Simulation summary

LAK on r2SCAN geometries gives an O atom (bonded to 1 Ga and 2 Zn; 3.70 Å from the defect) at an O vacancy (charge +2; the missing O was bonded to 1 Ga and 3 Zn; nearest metals Ga at 2.1 Å, Zn at 2.4 Å, Zn at 2.4 Å, Zn at 2.6 Å and Zn at 3.3 Å) in amorphous Ga-Zn oxide (Ga:Zn = 1:2) (remark: such values missed their lab check; a learned potential made the glass; includes a lasting rearrangement of the glass) a ¹⁷O QCC (C_Q) of 4.56 MHz.
DFT-r2SCAN gives an O atom (bonded to 2 In and 1 Ga; 3.42 Å from the defect) at interstitial H (charge -1; as a hydroxyl; nearest metals Ga at 2.4 Å, In at 2.5 Å, In at 2.7 Å, In at 2.9 Å and In at 3.0 Å) in a-In-Ga-O (cation ratio In:Ga = 2:1) (remark: such values missed their lab check; a learned potential made the glass; the structure isn't a minimum in HSE06; it may ionize in a larger cell; metals trap two of the electrons, and in HSE06 such forms are almost never as stable as charge +1) a ¹⁷O QCC (C_Q) of 4.80 MHz and a quadrupolar asymmetry parameter η$_Q$ of 0.36.